Q: What does r²SCAN molecular dynamics give for the recoil ejection of MoO2 from the surface of monolayer of MoS2, then modified (S replaced by O: 2.9 per nm²) (kick along the outward normal to the group MoO2 as a whole with ligands that it shared with its neighbours, which has 4 Mo-S and 4 O-Mo bonds to the surface and whose Mo lies 1.66 Å below the highest atom, 1.40 nm² cell at 0 K, one trajectory after a recoil of 19.18 eV)?
A: The magnetic moment summed over the atomic spheres of the MoO2 at 122.3 fs is 0.65 μ_B, the magnetic moment summed over the atomic spheres of the MoO2 at 154.09 fs is 0.83 μ_B, the magnetic moment summed over the atomic spheres of the MoO2 at 190.76 fs is 0.94 μ_B, the magnetic moment summed over the atomic spheres of the MoO2 at 241.93 fs is 1.28 μ_B, the magnetic moment summed over the atomic spheres of the MoO2 at 298.08 fs is 1.69 μ_B and the magnetic moment summed over the atomic spheres of the MoO2 at 354.88 fs is 1.25 μ_B.